DFT results

[BSE on r2SCAN] K2(NO3)I (R3m): oxygen K-edge XANES linear dichroic signal = 7.207 Mb, BSE core-exciton binding energy of the first O K-edge peak = 5.5 eV